Hf3Ta4TiSi4 (Amm2) | DFT-r2SCAN | average bond length from Hf to its 15 closest atoms 3.071 angstrom